- Cl6 Li1 Ni1 Rb2 (space group P-3m1): r²SCAN+U+rVV10 computed band gap 0.00 eV
- Cd2 Ge1 Pb1 Rb4 (space group Amm2): HSE06 computed band gap 0.47 eV
- Mn1 Np1 O6 Ra2 (space group Fm-3m): r²SCAN+U computed band gap 1.86 eV
- Sn1 Sr4 Te5 (space group I4/mmm): GW (G0W0 from r²SCAN) computed band gap 1.40 eV
- HoHg (space group Pm-3m): r2SCAN (remark: 4f levels left out) computed band gap 0.00 eV
- La4 Pt3 Sn1 (space group Pmm2): r2SCAN computed band gap 0.00 eV
- anti-K2NiF4-type K4OBr2: HSE06 computed band gap 2.20 eV
- Cu3 Sb1 Te4 (space group I-42m): r²SCAN+rVV10 computed band gap 0.00 eV